Calculated properties

CaF12Hg4 (space group I4/mmm) was studied in r2SCAN, where its absolute value of the nuclear quadrupole coupling constant of mercury equals 84.5 MHz and its highest NQR transition frequency for Hg equals 42.6 MHz. Within r2SCAN, Ba6AuAs (space group P-31c) is found to have an absolute value of the nuclear quadrupole coupling constant of gold of 24.9 MHz, a highest NQR transition frequency for Au of 12.5 MHz, a Vzz(As) of -1.71 ×10²¹ V/m², an absolute value of the nuclear quadrupole coupling constant of arsenic of 12.9 MHz and a highest NQR transition frequency for As of 6.45 MHz.